First-principles data

[PBEsol] In3 La3 Rh1 Si2 [P31m], neutral vacancy on the silicon sublattice (V(Si)), 27-atom supercell, referenced to the pure elements: formation energy = 1.59 eV
[PBEsol] CuSO4, neutral O vacancy (2-fold site) in a sheet, 24-atom cell (remark: doubtful): IP = 7.12 eV
[LDA] CoCu [R-3m] (remark: doubtful: it includes the strain energy of another functional's geometry): heat of formation = 0.07 eV atom⁻¹
[r2SCAN] In3 Pd12 Pt1 [P4/mmm], substitutional silver on the indium site (Ag(In)) (site 1 of 2), 1 of 6 replaced: a-axis lattice constant = 3.959 Å, lattice parameter c = 15.97 Å, average distance from the dopant site to its 12 nearest neighbors = 2.820 Å, change in cell volume per atom = -0.380 %
[GAM] CoNi3Cu2 [P4mm]: total magnetic moment per atom = 0.58 μB per atom
[LDA] Ba1 Co1 Fe1 P2 [I4̄m2], (1 0 0) face, 7.4-Å-thick slab: average DOS within approximately ±0.2 eV of the Fermi level = 0.814 states/eV per atom, DOS spin polarization near E_F = -25.67 %, largest single-site spin moment (m_max) = 1.605 μB
[PBEsol] Ag2 Au3 In2 [C2/m], (1 0 0) face, 5.9-Å-thick slab: calculated E_gap = 0.00 eV
[PBEsol] Co2 O6 Pd1 Rh1 [R3]: average DOS within approximately ±0.4 eV of the Fermi level = 0.475 states/eV per atom, DOS spin polarization near E_F = 15.48 %, largest single-site spin moment (m_max) = 0.378 μB
[sX-LDA] LiN3 [R-3m], (11-20) surface, 4.9 Å film (remark: doubtful: it includes the strain energy of another functional's geometry): surface energy γ = 0.25 J m⁻²
[r²SCAN+D4] Ba4 Bi1 O1 Sb1 [I4mm]: average electron effective mass = 0.23 mₑ
[HSE06] B2 P1 Ta5 [Fmmm]: average DOS within approximately ±0.4 eV of the Fermi level = 0.163 states/eV per atom
[r²SCAN+D3(BJ)] MgCd2S2Se [Cm], neutral Mg interstitial, 36-atom cell, from the pure elements (remark: doubtful: it includes the strain energy of another functional's geometry): formation energy = 1.08 eV
[r2SCAN] Al5 Ni1 Ti1 [P4/mmm]: calculated E_gap = 0.00 eV
[HSE06] Au2 Sn1 Sr1 Zn1 [I4̄m2], substitutional cobalt on the zinc site (Co(Zn)), 1 of 5 replaced: average DOS within approximately ±0.4 eV of the Fermi level = 0.371 states/eV per atom, DOS spin polarization near E_F = 0.38 %, total spin magnetic moment of the cell = 2.189 μB, largest single-site spin moment (m_max) = 2.217 μB
[mBEEF] As2 C2 Nb5 Ti1 [Amm2] (remark: doubtful: it includes the strain energy of another functional's geometry): enthalpy of mixing ΔH_mix from the Cmcm end members Nb₃CAs and Ti₃CAs = -27.37 meV atom⁻¹
[PBEsol] GeTe, Br substituting for Te (2-fold site) in a sheet, 1 in 16: a-axis lattice constant = 4.576 Å, b lattice parameter = 8.639 Å, out-of-plane distance between the outermost atoms = 3.574 Å, average distance from the dopant site to its 2 nearest neighbors = 2.709 Å, areal strain based on area per atom = -0.199 %
[r2SCAN] Ga2 Mg3 Pd3 [Cmcm]: calculated E_gap = 0.00 eV
[BEEF-vdW] Ga1 Ir1 La1 Y1 [Amm2], (0 1 0) face, 8.3-Å-thick slab (remark: doubtful: it includes the strain energy of another functional's geometry): surface energy γ = 0.96 J m⁻²
[HSE06] Mg2TiRh4In [P4/mmm]: average DOS within approximately ±0.4 eV of the Fermi level = 0.207 states/eV per atom
[PBEsol+DMFT] perovskite YVO₃ [Pnma]: largest paramagnetic-state d-shell local moment at long times = 1.918 μB, largest unscreened (instantaneous) d-shell local moment = 2.136 μB
[vdW-DF-cx] F6 Hg1 K1 Li1 [P312]: average DOS within approximately ±0.2 eV of the Fermi level = 1.144 states/eV per atom, arithmetic mean of the Voigt and Reuss shear moduli = 8.13 GPa, E_Hill = 21.92 GPa, C11 = 38.09 GPa, C12 = 23.79 GPa, C13 = 18.29 GPa
[PBEsol] Bi1 H1 Sr1 Zn1 [P3m1]: atomic volume = 21.7 A^3/atom
[HSE06] Mo5 Ta3 [Im3̄m]: average DOS within approximately ±0.4 eV of the Fermi level = 0.475 states/eV per atom
[PBEsol] monoclinic fergusonite LuNbO₄, (1 1 0) face, 4.7-Å-thick slab: IP = 6.59 eV
[r2SCAN] Ag4 Ca2 Ge1 Sn3 [Amm2]: heat of formation = -0.30 eV atom⁻¹
[r2SCAN] Au8 Fe1 Mn1 Zn6 [I4/mmm]: total magnetic moment per atom = 0.47 μB per atom
[SevenNet-0 (machine-learned potential)] Ge2 Hf1 O8 Sn1 [Imm2], neutral tin antisite on the germanium site (Sn(Ge)) (site 1 of 2), 36-atom supercell, referenced to the pure elements: formation energy = -0.08 eV
[r2SCAN] Al1 Hf1 Pd14 [P4/mmm], neutral vacancy on the palladium sublattice (V(Pd)) (site 3 of 5), supercell size: 32 atoms: mean radial displacement of the defect's first coordination shell (positive outward) = -0.027 Å, maximum host-atom displacement = 0.033 Å
[HSE06] Ca1 Pb2 S2 Sn1 Te2 [P2/m] (remark: doubtful): m_h* (harmonic average over directions) = 0.070 mₑ
[HSE06] C4 Hf1 Mo1 Nb2 [C2/m], (0 1 0) face, 4.7-Å-thick slab: work function φ = 3.90 eV
[HISS] Ga1 Nb1 Zn2 [P4/mmm]: average DOS within approximately ±0.4 eV of the Fermi level = 0.167 states/eV per atom
[r2SCAN] Tl4Cr2F2I5Cl [C2/m]: volumetric mass density = 6.350 g/cm3, average distance from each atom to its closest neighbor = 2.762 Å, a-axis lattice constant = 7.040 Å, b lattice parameter = 18.30 Å, lattice parameter c = 7.040 Å, conventional unit-cell parameter β = 110.0 degrees